Sb diffusing by the vacancy mechanism in aluminum (Fm$\bar{3}$m) (occupying the Al lattice site, associated with a missing Al atom) was studied in DFT-r2SCAN, where its magnetic moment of Sb (in the lowest state) equals 0 μB, its relaxation volume (in the lowest state) equals 7.3 Å³ and its shortest Sb-Al distance (in the lowest state) equals 2.83 Å. Within DFT-r2SCAN, indium arsenide (F$\bar{4}$3m) (under uniaxial compression along [111], all other stress components relaxed) (remark: past the first instability in r2SCAN) is found to have a distance between the In-As neighbours that the load stretches most (at 20% compressive strain) of 2.661 Å, a distance between the In-As neighbours that the load stretches most (at 22% compressive strain) of 2.671 Å, a distance between the In-As neighbours that the load stretches most (at 24% compressive strain) of 2.686 Å and a distance between the In-As neighbours that the load stretches most (at 26% compressive strain) of 2.709 Å. Within LAK on r2SCAN geometries, an In atom (bonded to 5 O; 3.21 Å from the defect) at interstitial H (charge -1; as H on metal; nearest metals Ga at 1.7 Å, In at 1.9 Å, In at 2.9 Å, In at 3.2 Å and Ga at 3.6 Å) in amorphous In-Ga oxide (In:Ga = 2:1) (remark: such values missed their lab check, which had only other elements; a learned potential made the glass; usually not the lowest form at this charge) is found to have a quadrupole coupling C_Q of ¹¹⁵In of 265 MHz. a Si vacancy near the interface of Si2N2O on Si(001) (3.5 Å into the Si from interface 2, at a site bonded to 4 Si) was studied in TASK (remark: one site in one model; a nearby site is lower; a lower state of another sort isn't counted; includes a wider rearrangement of the stack; the carrier is trapped on other atoms nearby; not converged with the cell's size; the same calculation in HSE06 missed its lab check), where its effective correlation energy U (charge -1) equals 0.12 eV. the reaction Ir(EtCp)(cod)* → Ir(cod)* + (EtCp)* on Ir(111) precovered with 5.6 CO per nm² (1.61 nm² cell, cod: 1,5-cyclooctadiene) was studied in harmonic transition-state theory on rev-vdW-DF2 (remark: this method missed its lab check on clean surfaces' barriers; the barrier may be too high, as the path starts above the reactants' lowest state; DFT didn't follow the whole path; may be too fast, as any rise to the separated fragments isn't counted), where its log10 of the forward rate constant in s⁻¹ (200 °C) equals -0.4, its log10 of the forward rate constant in s⁻¹ (300 °C) equals 1.8 and its log10 of the forward rate constant in s⁻¹ (400 °C) equals 3.4. Sn substituting for Te (SnTe) in zincblende zinc telluride (defect charge -2, carrier-phonon scattering not included) was studied in HSE06 (partly with r2SCAN force constants) + T-matrix and Boltzmann transport (remark: the same calculation in r2SCAN missed its lab check on dopants that give free carriers; the defect's scattering is probably a little low; the change in the bonds probably reaches beyond the atoms calculated), where its threshold defect concentration (lowering the lattice thermal conductivity at 300 K by 10%) equals 2.6e+19 cm⁻³ and its threshold defect concentration (lowering the lattice thermal conductivity at 300 K by 50%) equals 3.7e+20 cm⁻³. Within r2SCAN-D4/SMD//B3LYP-D4, aqueous-phase HF$_{2}$⁻ attack cleaving the Sn–N linkage of the Sn(OH)$_{3}$-NHSn(OH)$_{3}$ cluster representing an oxidized tin nitride surface (3 extra explicit H2O, [etchant] = 1 M, incoming ligand coordinates to the metal first) (remark: this method missed its lab check; includes the metal's uptake of water; the metal may hold too few waters; forms with a further bridge, which can be much lower, were left out) is found to have a Gibbs energy of the product complex relative to the separated reactants (25 °C) of -196.2 kJ/mol. a single H substituting for one O in amorphous In–Nb oxide of composition In:Nb = 5:1 (site mean, E$_{F}$ set to the CBM, μ values = ½E(O$_{2}$) and ½E(H$_{2}$)) was studied in DFT-HSE06 (remark: a learned potential made the glass; not checked against measurements; single trapped electrons weren't searched, and may be lower in hybrids; some of its traps are shallow in r2SCAN, and may ionise in a larger cell), where its formation energy (charge -1) equals 4.41 eV.